Simulation summary

bare TiN(100) against amorphous SiO2 terminated by 4.1 OH per nm², initial uptake of bis(ethylbenzene)molybdenum after the inhibitor butanal (100 Pa; a layer with a one-molecule gap in each cell wherever it stays), precursor pressure of 10 Pa; transition-state theory on r2SCAN+rVV10 (no better than guessing on published processes) (remark: this method missed its lab check on sticking probabilities; first steps on ideal surfaces, not a film's selectivity; one patch of a glass that a learned potential made; the limits are for a further step that takes 1 s or no time; the slab has a lower form; this approach missed its lab check on selectivity; uptake on SiO2 is rough; uptake on TiN(100) is rough); lower limit of log10 of the uptake rate on TiN(100) over that on SiO2 at 150 °C -11.9; lower limit of log10 of the uptake rate on TiN(100) over that on SiO2 at 250 °C -9.0; lower limit of log10 of the uptake rate on TiN(100) over that on SiO2 at 350 °C -7.1; upper limit of log10 of the uptake rate on TiN(100) over that on SiO2 at 150 °C -10.4; upper limit of log10 of the uptake rate on TiN(100) over that on SiO2 at 250 °C -5.2; upper limit of log10 of the uptake rate on TiN(100) over that on SiO2 at 350 °C -1.6